{"formula": "InGaZnO4 (amorphous, quench rate = 270 K/ps)", "case": "O atom (bonded to 1 Ga and 2 Zn; 3.03 Å from the defect) at an O vacancy (charge 0; the missing O was bonded to 1 In, 1 Ga and 2 Zn; nearest metals Zn at 1.8 Å, Ga at 1.9 Å, In at 2.0 Å, Zn at 2.5 Å and Zn at 3.7 Å)", "xc": "r2SCAN", "remark": "not checked against measurements; a learned potential made the glass; with the core hole its sign may differ", "initial-state O 1s binding-energy shift (relative to its element's mean in the defect-free film) [eV]": -0.27, "initial-state O 1s binding-energy shift (relative to the same atom without the defect) [eV]": 0.26}
{"formula": "intermediate of the gas-phase ligand exchange WH2Cp2 + AlH3 → WH3Cp + AlH2Cp", "case": "2S+1 = 1, both reactant-side and product-side bonds present", "xc": "ωB97X-D3(BJ)", "Al-C distance (bond that the reaction forms) [Å]": 1.96, "Al-C Mayer bond order (bond that the reaction forms)": 1.01}
{"formula": "manganese-doped ZrO2, antipolar orthorhombic phase (Pbca), 6.25% of cation sites doped, 3.12% of oxygen sites vacant as compensation", "case": "fully relaxed Zr30Mn2O62 supercell, one special quasi-random structure", "xc": "LDA", "remark": "not checked against measurements", "shortest edge of the pseudocubic cell [Å]": 4.978, "middle edge of the pseudocubic cell [Å]": 5.051, "longest edge of the pseudocubic cell [Å]": 5.201}
{"formula": "gaseous HfCl4(CO)", "case": "name: carbonyltetrachlorohafnium", "xc": "PBE0-D3(BJ)//ωB97X-D3(BJ)", "remark": "not checked against measurements", "vertical ionization energy [eV]": 11.14, "adiabatic ionization energy [eV]": 10.43, "vertical electron affinity [eV]": 1.04, "adiabatic electron affinity [eV]": 2.04, "anion vertical detachment energy [eV]": 2.96}
{"formula": "an isolated pair of neutral Ti and Sb atoms", "case": "lowest electronic state found", "xc": "scalar-relativistic r2SCAN", "highest occupied orbital energy (1.2 Å apart) [eV]": -4.19, "highest occupied orbital energy (1.3 Å apart) [eV]": -4.21, "highest occupied orbital energy (1.4 Å apart) [eV]": -3.52, "highest occupied orbital energy (1.5 Å apart) [eV]": -3.75, "highest occupied orbital energy (1.6 Å apart) [eV]": -4.19, "highest occupied orbital energy (1.8 Å apart) [eV]": -3.95}
{"formula": "clean Ir(111) surface", "case": "surface Ir atom (bonded to 9 Ir, and to S of the adsorbate; 0.1 Å above the adsorbate-free surface's top heavy atom; one of 2 alike) beside intact adsorbed SO2, adsorbed at an areal density of 0.98/nm²", "xc": "RPBE ΔSCF on r2SCAN+rVV10 geometries", "core-level Ir 4f7/2 binding energy (from the Fermi level, calibrated to one measured line) [eV]": 60.54, "core-level Ir 4f7/2 binding-energy shift (relative to the substrate's own line) [eV]": -0.27}
{"formula": "gas-phase dissociation GaMe(OMe)⁺ → Ga(OMe) + CH3⁺", "xc": "ωB97M-V//ωB97X-D3(BJ)", "remark": "not checked against measurements", "dissociation energy at 0 K [eV]": 4.03}
{"formula": "clean Ru(0001) surface", "case": "bis(ethylcyclopentadienyl)ruthenium adsorbed on a full inhibitor layer of chlorotrimethylsilane (bound by SiMe3Cl → SiC3H8Cl* + ½ H2; 1.9 per nm²), cell footprint 1.57 nm², gas pressure set to 10 Pa", "xc": "transition-state theory on r2SCAN+rVV10", "remark": "not checked against measurements; with estimated vibrations", "log10 of the equilibrium fractional coverage by the intact molecule, ignoring reactions (250 °C)": -1.6}
{"formula": "a-SiO2 (4.1 OH/nm²)", "case": "surface O atom (bonded to H and Si, and to Nb of the adsorbate; donating an H bond to O; 0.1 Å below the adsorbate-free surface's top heavy atom) beside intact adsorbed NbCl5, adsorbed at an areal density of 0.69/nm²", "xc": "r2SCAN ΔSCF on r2SCAN+rVV10 geometries", "remark": "its lab check passed, but had no case like this; one small patch, and a learned potential made the glass; the surface is metastable, as it has a lower form", "core-level O 1s binding energy (from the vacuum level of the adsorbate-free surface, calibrated to one measured line) [eV]": 538.57, "core-level O 1s binding-energy shift (relative to the substrate's own line) [eV]": 0.37, "initial-state part of the O 1s shift (relative to the substrate's own line) [eV]": 0.53, "final-state (screening) part of the O 1s shift (relative to the substrate's own line) [eV]": -0.16}
{"formula": "*CH3CHC(O)CHCHCHCH + *O → *CH3CHC(O)CHCHCHC + *OH on Rh(111)", "xc": "rev-vdW-DF2", "remark": "not checked against measurements", "reaction energy (each species adsorbed separately) [eV]": 0.19}
{"formula": "amorphous HfO2 surface with an F coverage of 6.7 nm⁻²", "case": "reaction Hf(Me2amd)2* + 2 F* → Hf vacancy + HfF2(Me2amd)2(g) (Me2amd = N,N'-dimethylacetamidinate) at a top Hf atom (originally bonded to 5 F and 1 O), 1.19 nm² supercell", "xc": "r2SCAN+rVV10", "remark": "not checked against measurements; a state may be metastable; crowded by its periodic images; one patch of a glass that a learned potential made; the surface is metastable, as it has a lower form", "desorption energy of the etch product [eV]": 4.65}
{"formula": "a 3-layer stack of MoSe2 in AbA BcB CbC stacking", "case": "sites lettered from the bottom, anions in capitals", "xc": "HSE06-D3(BJ) on r2SCAN+rVV10 geometries", "remark": "not checked against measurements", "electrostatic potential step (vacuum above minus below) [mV]": -47.5, "out-of-plane 2D polarization (positive upward) [pC/m]": -0.421}